According to r2SCAN, for one domain at 0 K, Ca7Mg5Te4O24 (space group R3) has an unsigned longitudinal piezoelectric modulus d in the c direction of 14.3 pC/N.
According to PBEsol, for one domain at 0 K, NaGeBr3 (space group R3c) has an unsigned longitudinal piezoelectric modulus d in the c direction of 113.3 pC/N.
According to r2SCAN, for one domain at 0 K, Ba3O2(O2) (space group Imm2) has an unsigned longitudinal piezoelectric modulus d in the c direction of 10.9 pC/N.
At the r2SCAN, for one domain at 0 K level, rhombohedral Ba3ZnO4 (space group #160) shows an unsigned longitudinal piezoelectric modulus d in the c direction of 10.2 pC/N.
According to r2SCAN, for one domain at 0 K, K3V(O2)4 (space group I-42m) has an unsigned longitudinal piezoelectric modulus d in the c direction of 0.0 pC/N.
At the r2SCAN+rVV10, for one domain at 0 K level, Ba4H4ICl3 (space group P4mm) shows an unsigned longitudinal piezoelectric modulus d in the c direction of 13.9 pC/N.
At the r2SCAN, for one domain at 0 K level, orthorhombic Zn(OH)F (space group #31) shows an unsigned longitudinal piezoelectric modulus d in the c direction of 6.9 pC/N.
At the r2SCAN, for one domain at 0 K level, orthorhombic Sm3BiO7 (space group #38) shows an unsigned longitudinal piezoelectric modulus d in the c direction of 69.9 pC/N.
At the r2SCAN, for one domain at 0 K level, tetragonal KNa3Al4Si4O16 (space group #82) shows an unsigned longitudinal piezoelectric modulus d in the c direction of 0.0 pC/N.